Calculated properties

At the PBE0 level, marcasite-type RuAs2 [Pnnm] (+1% uniaxial strain along [001]) (remark: doubtful: the k-points may have missed a band edge, or a crossing of bands) shows a calculated band gap of 1.82 eV. Measurements on unstrained RuAs2 (Pnnm) find an optical gap of 0.8 eV (300 K, direct, approximate).